First-principles data

VTa2HfO8 (C222) | LDA | electronic DOS in a window of about ±0.4 eV centered on the Fermi energy 0.369 states/eV per atom | spin polarization P close to the Fermi level 84.18 % | maximum site-projected spin moment 1.860 μ_B
Ti3Ni4 (I4/mmm) | EAM (force field) (remark: doubtful: it relaxed to a cell whose proportions differ from the given one's by over 8%) | compression modulus 122 GPa
Rh3B2 (Imma) | PBEsol | mean atomic volume 11 A^3/atom
Lu2ScAlO6 (C2/m) | rev-vdW-DF2 | effective mass of electrons 0.57 m₀
Sn4HfS8Se2 (C2/m) | PET-OMat-S+D3(BJ) (machine-learned potential) (remark: without LO-TO splitting) | highest phonon wavenumber at q = 0 (without LO–TO splitting) 325 cm^-1
Pb4GeS5 (I4), -2.4% (001) biaxial strain | r2SCAN+rVV10 | calculated E_g 0.6 eV
Ag2Ba3P4 (C2/m) | HISS (remark: doubtful) | electronic DOS in a window of about ±0.2 eV centered on the Fermi energy 0.295 states/eV per atom
C20H18 (C2), +1.2% (001) biaxial strain | rVV10 | effective mass of electrons 3.38 m₀
Ga3Ir2Mg2 (C2/m), (001) in-plane biaxial strain of +2.4%, no out-of-plane cell relaxation | mBEEF | electronic DOS in a window of about ±0.2 eV centered on the Fermi energy 0.385 states/eV per atom
BiHgBaRb (F-43m) | WC | formation enthalpy -0.6 eV atom⁻¹
Al4Ge4Te3S (Pm) | HSE12 | calculated min. direct gap 1.536 eV
Ga2Ti (Cmmm), +1.2% uniaxial strain parallel to [010] | CHGNet 0.3.0 (machine-learned potential) | mean atomic volume 16 A^3/atom